First-principles data

RbAuF4 (space group P4/mmm) was studied in HSE03, where its density of states N(E) averaged over approximately EF ± 0.2 eV equals 0.103 states/eV per atom.
Within optB88-vdW, In2Al2NAs3 (space group #38) (+4.5% [100]/[001] shear strain) (remark: doubtful: the average over energy may be far from the value at the Fermi level itself, and can even change the other way) is found to have a density of states N(E) averaged over approximately EF ± 0.2 eV of 0.137 states/eV per atom.
La3Cu2Sn4 (space group #12) (ε_biax = -2% in the (100) plane) was studied in LDA, where its density of states N(E) averaged over approximately EF ± 0.2 eV equals 0.431 states/eV per atom.
Hf2NbAl (space group Cmcm) (-3% uniaxial strain along [001]) was studied in r²SCAN, where its density of states N(E) averaged over approximately EF ± 0.2 eV equals 0.773 states/eV per atom, its E_strained − E_unstrained equals 8.904 meV atom⁻¹ and its σ_uniaxial (tensile > 0) equals -4.707 GPa.
WMoIrCu (space group #25) (-1% [010] uniaxial strain) was studied in GGA-PBEsol, where its density of states N(E) averaged over approximately EF ± 0.2 eV equals 0.671 states/eV per atom, its avg. Fermi velocity vF equals 4.104 10⁵ m/s, its E_strained − E_unstrained equals 1.996 meV atom⁻¹ and its σ_uniaxial (tensile > 0) equals -4.535 GPa.
Cu4Ag5 (space group #139) was studied in GGA-PBEsol, where its density of states N(E) averaged over approximately EF ± 0.2 eV equals 0.276 states/eV per atom.
FeGa2Al6 (space group #189) was studied in HSE12s (remark: doubtful: it relaxed to a cell whose proportions differ from the given one's by over 8%), where its density of states N(E) averaged over approximately EF ± 0.2 eV equals 0.322 states/eV per atom, its near-EF spin polarization equals -12.38 % and its highest spin moment of any atom equals 2.616 μ_B.
Y4InS3 (space group #139) was studied in r²SCAN, where its density of states N(E) averaged over approximately EF ± 0.2 eV equals 0.249 states/eV per atom, its G_Hill equals 48.80 GPa, its Young's modulus E in the Hill approximation equals 121.3 GPa, its elastic constant C11 equals 185.4 GPa, its elastic constant C12 equals 25.22 GPa and its elastic constant C13 equals 23.31 GPa.
Within SOGGA11, CrVHfN3 (space group #156) is found to have a density of states N(E) averaged over approximately EF ± 0.2 eV of 0.502 states/eV per atom, a near-EF spin polarization of 1.50 % and a highest spin moment of any atom of 2.231 μ_B.
Within OFR2, TiNb6In (space group Amm2) (at 6 GPa) is found to have a density of states N(E) averaged over approximately EF ± 0.2 eV of 0.926 states/eV per atom.
Within HSEsol+SOC, Sc4CdCu2Zn (space group #166) (ε_biax = -1.5% in the (0001) plane) is found to have a density of states N(E) averaged over approximately EF ± 0.2 eV of 0.558 states/eV per atom, an E_strained − E_unstrained of 5.063 meV atom⁻¹ and a ⟨σ∥⟩ (tension positive) of -3.084 GPa.
IrCo5 (space group #189) was studied in LDA, where its density of states N(E) averaged over approximately EF ± 0.2 eV equals 1.456 states/eV per atom, its near-EF spin polarization equals 14.84 %, its highest spin moment of any atom equals 1.451 μ_B, its magnetocrystalline anisotropy energy (MAE, easy axis positive) equals -0.053 meV atom⁻¹, its MCA energy density (+ easy axis, − easy plane) equals -0.791 MJ/m³ and its orbital moment m_orb of the most strongly magnetic element equals 0.074 μ_B.
V2Au (space group C2/m) was studied in mBEEF, where its density of states N(E) averaged over approximately EF ± 0.2 eV equals 0.994 states/eV per atom.
SrCu (space group I4/mmm) was studied in GGA-PBEsol, where its density of states N(E) averaged over approximately EF ± 0.2 eV equals 0.450 states/eV per atom and its energy difference ΔE with respect to the P63/mmc phase equals 109.9 meV atom⁻¹.
PtAu5 (space group #189) (-1% [1-100] uniaxial strain) was studied in SOGGA, where its density of states N(E) averaged over approximately EF ± 0.2 eV equals 0.342 states/eV per atom.
Within LDA, V3W2 (space group C2/m) is found to have a density of states N(E) averaged over approximately EF ± 0.2 eV of 1.040 states/eV per atom.
LaMn2SiGeC (space group #99) was studied in r²SCAN, where its density of states N(E) averaged over approximately EF ± 0.2 eV equals 0.466 states/eV per atom, its near-EF spin polarization equals 9.20 %, its G_Hill equals 73.23 GPa, its Young's modulus E in the Hill approximation equals 174.7 GPa, its elastic constant C11 equals 191.7 GPa and its elastic constant C12 equals 58.63 GPa.
Cd2SeTe (space group Pmmn) was studied in r²SCAN, where its density of states N(E) averaged over approximately EF ± 0.2 eV equals 0.215 states/eV per atom.
Within MS1, Pb4CGe3 (space group #156) is found to have a density of states N(E) averaged over approximately EF ± 0.2 eV of 0.298 states/eV per atom.
AuAgSn4 (space group #119) was studied in GGA-PBEsol, where its density of states N(E) averaged over approximately EF ± 0.2 eV equals 0.468 states/eV per atom.
Within HSE, La2CoN3 (space group #71) is found to have a density of states N(E) averaged over approximately EF ± 0.2 eV of 0.121 states/eV per atom, a near-EF spin polarization of -96.67 % and a highest spin moment of any atom of 1.529 μ_B.
Within LDA, NbTe3 (space group #63) is found to have a density of states N(E) averaged over approximately EF ± 0.2 eV of 0.418 states/eV per atom.
Y2Cd3Si2 (space group #12) (at the lattice parameters of Y2Al3Si2) was studied in GGA-PBEsol, where its density of states N(E) averaged over approximately EF ± 0.2 eV equals 0.448 states/eV per atom, its G_Hill equals 60.27 GPa, its Young's modulus E in the Hill approximation equals 156.1 GPa, its νH equals 0.295, its isotropic aggregate VP equals 5.343 km/s and its transverse wave speed cT in a polycrystalline solid equals 2.881 km/s.
BaSbAs2 (space group #12) (pressure: 4 GPa) was studied in SG4, where its density of states N(E) averaged over approximately EF ± 0.2 eV equals 0.184 states/eV per atom.
Within GGA-PBEsol, Ta5Al2C3 (space group #166) is found to have a density of states N(E) averaged over approximately EF ± 0.2 eV of 0.201 states/eV per atom.
purple plague (AuAl2) (space group Fm-3m) (+1% biaxial strain in the (111) plane) was studied in HSE, where its density of states N(E) averaged over approximately EF ± 0.2 eV equals 0.260 states/eV per atom and its avg. Fermi velocity vF equals 12.67 10⁵ m/s.
Within r²SCAN, WTiPt2 (space group #65) is found to have a density of states N(E) averaged over approximately EF ± 0.2 eV of 0.562 states/eV per atom, an avg. Fermi velocity vF of 4.762 10⁵ m/s, a G_Hill of 137.6 GPa, a Young's modulus E in the Hill approximation of 352.9 GPa, a νH of 0.282 and an isotropic aggregate VP of 5.170 km/s.
Within rev-vdW-DF2, AlSe (space group Fm-3m) (on the lattice of InSe) is found to have a density of states N(E) averaged over approximately EF ± 0.2 eV of 0.572 states/eV per atom and an avg. Fermi velocity vF of 7.067 10⁵ m/s.
Hf5Os4Co (space group P4/mmm) was studied in HSE, where its density of states N(E) averaged over approximately EF ± 0.2 eV equals 0.196 states/eV per atom.
Within SCAN, Mg2AgO6Br (space group #146) (at the lattice parameters of Mg2AgO6I) is found to have a density of states N(E) averaged over approximately EF ± 0.2 eV of 0.885 states/eV per atom.
ZnInSbSe (space group R3m) was studied in GGA-PBEsol, where its density of states N(E) averaged over approximately EF ± 0.2 eV equals 0.052 states/eV per atom, its G_Hill equals 19.93 GPa, its Young's modulus E in the Hill approximation equals 52.41 GPa, its elastic constant C11 equals 73.82 GPa, its elastic constant C12 equals 33.08 GPa and its elastic constant C13 equals 30.46 GPa.
Pd5In (space group C2/m) was studied in GGA-PBEsol, where its density of states N(E) averaged over approximately EF ± 0.2 eV equals 0.879 states/eV per atom.